Computed values

Within r2SCAN on r2SCAN+rVV10 geometries, a surface O atom (bonded to Si, and to Si of the adsorbate; level with the adsorbate-free surface's top heavy atom) beside the adsorbed product of the step O-SiH(NMe2)2* + O3 → O-SiH(NMe2)(NMeCH2-OOOH)* (earlier: SiH(NMe2)3 binds at O-H and loses NMe2 as HNMe2) on α-cristobalite SiO2(101) surface with 4.9 single silanol groups per nm² (at a coverage of 0.61/nm²) (remark: the product may have lower forms) is found to have a net Bader charge of the oxygen atom in the ground state of -1.63 e and a Bader charge on O in the core-hole state, including the charge of the hole of -0.91 e.
Within r2SCAN, La on Hf's site next to Zr on Hf's site in monoclinic HfO2 in P21/c (charge -1) is found to have an O Bader charge (one atom, 0.8 Å from the defect center) of -1.28 e, an O Bader charge (one atom, 2.4 Å from the defect center) of -1.36 e, a mean QTAIM charge q(O) of 2 atoms 2.5 Å from the centre of the defect of -1.29 e, a Hf Bader charge (one atom, 2.8 Å from the defect center) of 2.64 e, an O Bader charge (one atom, 2.9 Å from the defect center) of -1.36 e and a mean QTAIM charge q(O) of 2 atoms 3.0 Å from the centre of the defect of -1.29 e.
Within r2SCAN, the F-vacancy pair (F_O–Vac_Hf) in zircon-type HfSiO4 (net charge -3 e) is found to have an O Bader charge (one atom, 2.4 Å from the defect center) of -1.44 e, a mean QTAIM charge q(O) of 4 atoms 2.5 Å from the centre of the defect of -1.46 e, a Si Bader charge (one atom, 2.6 Å from the defect center) of 3.19 e, a Hf Bader charge (one atom, 2.9 Å from the defect center) of 2.72 e, a Si Bader charge (one atom, 2.9 Å from the defect center) of 3.19 e and an O Bader charge (one atom, 3.2 Å from the defect center) of -1.44 e.
Within r2SCAN on r2SCAN+rVV10 geometries, an O atom (bonded to C and Si, and to Si of the surface; O-C 1.45 Å, O-Si 1.99 Å, O-surface Si 1.65 Å) of intact adsorbed Si(OEt)4 on clean (0001) surface of β-Si3N4 (at a coverage of 0.67/nm²) (remark: the surface is metastable, as it has a lower form; partly dissociated, with a bond stretched by over 18%) is found to have a net Bader charge of the oxygen atom in the ground state of -1.45 e, a Bader charge on O in the core-hole state, including the charge of the hole of -0.85 e and an adsorbate Bader electron gain in the core-hole state (overstates charge transfer) of 0.18.
Within r2SCAN, the Y-vacancy pair (Y_Al–Vac_O) in alpha-Al2O3 in R-3c (net charge +2 e) is found to have an O QTAIM charge (single atom, 3.6 Å from the defect centre, higher-valued of 2 site types there) of -1.60 e, a mean QTAIM charge q(O) of 2 atoms 3.7 Å from the centre of the defect of -1.69 e, an O Bader charge (one atom, 3.8 Å from the defect center) of -1.69 e, an O Bader charge (one atom, 3.9 Å from the defect center) of -1.67 e, an Al Bader charge (one atom, 4.3 Å from the defect center) of 2.50 e and an O Bader charge (one atom, 5.1 Å from the defect center) of -1.67 e.
The Hf-Nb pair (Hf_Zr–Nb_Zr) in monoclinic ZrO2 (net charge +1 e) was studied in r2SCAN, where its O Bader charge (one atom, 4.2 Å from the defect center) equals -1.36 e.
Pd incorporated on the Ge sublattice (Pd_Ge) in rutile GeO2 (charge 0, atom: O with 2 Ge at 1.86 to 1.89 Å and 1 Pd at 1.96 Å, 2.0 Å from the defect) was studied in r2SCAN, where its net Bader charge on O in the ground state equals -1.12 e and its shift in the QTAIM atomic charge of O from its value in the defect-free crystal equals 0.17 e.
Within r2SCAN on r2SCAN+rVV10 geometries, a surface O atom (bonded to Al, and to Si of the adsorbate; 0.1 Å above the adsorbate-free surface's top heavy atom) beside intact adsorbed SiCl4 on AlN(0001), with OH on three in four of the top Al atoms and H2O on the rest (coverage 1.00 per nm²) (remark: the slab has an unscreened polarization field; the surface is metastable, as it has a lower form; partly dissociated, with a bond stretched by over 18%; a bond of the surface opens) is found to have a net Bader charge of the oxygen atom in the ground state of -1.62 e and a Bader charge on O in the core-hole state, including the charge of the hole of -0.92 e.
Within r2SCAN, the Ga-N pair (Ga_Hf–N_O) in HfZrO4 in Pc (polar orthorhombic phase, Hf and Zr in alternate (001) planes, charge +2, on the O site with 2 Hf at 2.12 to 2.24 Å and 2 Zr at 2.15 to 2.26 Å, atom: O with 1 N at 1.47 Å, 1 Hf at 2.25 Å and 2 Zr at 2.26 to 2.30 Å, 1.5 Å from the defect) is found to have a net Bader charge on O in the ground state of -0.92 e and a shift in the QTAIM atomic charge of O from its value in the defect-free crystal of 0.42 e.
An O atom (bonded to C; one of 3 alike) of intact adsorbed W(CO)6 on adsorbate-free Co(0001) (at a coverage of 1.19/nm²) was studied in r2SCAN on r2SCAN+rVV10 geometries (remark: at best metastable, as a reacted form is lower; a charge-transfer final state, so the main line may lie higher), where its Bader charge on O in the core-hole state, including the charge of the hole equals -0.72 e and its adsorbate Bader electron gain in the core-hole state (overstates charge transfer) equals 0.87.
A surface O atom (bonded to 2 H and 2 La; donating an H bond to O; 0.1 Å above the adsorbate-free surface's top heavy atom) beside reacted SiMe3Cl (split into C3H9Si (on O) and Cl (on La)) on hydroxylated hexagonal La2O3(0001), with 10.0 OH per nm² (coverage 0.83 per nm²) was studied in r2SCAN on r2SCAN+rVV10 geometries (remark: one of several forms of this termination; the surface is metastable, as it has a lower form; other products may be lower; a little less sure, as it converged slowly), where its Bader charge on O in the core-hole state, including the charge of the hole equals -0.85 e.
The F-vacancy pair (F_O–Vac_Be) in wurtzite BeO (charge -1, atom: O with 3 Be at 1.54 to 1.55 Å, 1.8 Å from the defect) was studied in r2SCAN, where its net Bader charge on O in the ground state equals -1.68 e and its shift in the QTAIM atomic charge of O from its value in the defect-free crystal equals 0.04 e.
Within r2SCAN on r2SCAN+rVV10 geometries, a surface O atom (bonded to 2 Ti, and to B of the adsorbate; level with the adsorbate-free surface's top heavy atom) beside intact adsorbed BF3 on clean anatase TiO2(101) surface (at a coverage of 0.86/nm²) is found to have a net Bader charge of the oxygen atom in the ground state of -1.32 e and a Bader charge on O in the core-hole state, including the charge of the hole of -0.82 e.
Within r2SCAN on r2SCAN+rVV10 geometries, a surface O atom (bonded to 3 In, and to C of the adsorbate; 0.2 Å above the adsorbate-free surface's top heavy atom) beside intact adsorbed hexafluoroacetylacetone (enol) on In2O3(111) (bixbyite, clean surface) (at a coverage of 0.56/nm²) is found to have a net Bader charge of the oxygen atom in the ground state of -1.23 e and a Bader charge on O in the core-hole state, including the charge of the hole of -0.75 e.
A surface O atom (bonded to 3 Zn, and to Zn of the adsorbate; 1.6 Å below the adsorbate-free surface's top heavy atom) beside the adsorbed product of the step O-H* + ZnEt2 → O-ZnEt* + C2H6 on ZnO(10-10) (wurtzite), hydroxylated, with 3.0 terminal OH/nm², 3.0 bridging OH/nm² and 3.0 H2O/nm² (at a coverage of 0.75/nm²) was studied in r2SCAN on r2SCAN+rVV10 geometries (remark: the product may have lower forms), where its net Bader charge of the oxygen atom in the ground state equals -1.27 e and its Bader charge on O in the core-hole state, including the charge of the hole equals -0.81 e.
Within r2SCAN, the La-vacancy pair (La_Sr–Vac_O) in antiferrodistortive SrTiO3 (charge +3, on the O site with 2 Ti at 1.96 Å and 4 Sr at 2.67 to 2.85 Å, atom: O with 2 Ti at 1.93 to 2.05 Å, 1 La at 2.63 Å and 3 Sr at 2.64 to 3.02 Å, 2.6 Å from the defect) is found to have a net Bader charge on O in the ground state of -1.32 e and a shift in the QTAIM atomic charge of O from its value in the defect-free crystal of -0.01 e.
The Sc-H pair (Sc_Mg–H_i) in MgO (net charge 0 e) was studied in r2SCAN, where its mean QTAIM charge q(O) of 3 atoms 1.9 Å from the centre of the defect equals -1.59 e, its mean QTAIM charge q(Mg) of 3 atoms 2.3 Å from the centre of the defect equals 1.67 e, its mean QTAIM charge q(O) of 3 atoms 2.8 Å from the centre of the defect equals -1.62 e, its O Bader charge (one atom, 2.9 Å from the defect center) equals -1.64 e, its mean QTAIM charge q(Mg) of 4 atoms 3.2 Å from the centre of the defect equals 1.66 e and its Mg Bader charge (one atom, 4.3 Å from the defect center) equals 1.67 e.
A surface O atom (bonded to Zn and Ga, and to Ta of the adsorbate; 0.6 Å below the adsorbate-free surface's top heavy atom) beside the adsorbed product of the step O-Ta(NMe2)4* + H2O → O-Ta(NMe2)3(OH)* + HNMe2 (earlier: Ta(NMe2)5 binds at O-H and loses NMe2 as HNMe2) on amorphous InGaZnO4 bearing 6.9 OH groups per square nanometer (at a coverage of 0.86/nm²) was studied in r2SCAN on r2SCAN+rVV10 geometries (remark: one small patch, and a learned potential made the glass; the surface is metastable, as it has a lower form; the product may have lower forms), where its net Bader charge of the oxygen atom in the ground state equals -1.26 e and its Bader charge on O in the core-hole state, including the charge of the hole equals -0.79 e.
Ca on Ga's site next to Zr on Ga's site in beta-Ga2O3 in C2/m (charge 0, on the Ga site with 6 O at 1.94 to 2.07 Å, atom: O with 2 Ga at 1.85 to 2.01 Å, 1 Zr at 2.11 Å and 1 Ca at 2.35 Å, 2.1 Å from the defect) was studied in r2SCAN, where its net Bader charge on O in the ground state equals -1.34 e and its shift in the QTAIM atomic charge of O from its value in the defect-free crystal equals -0.03 e.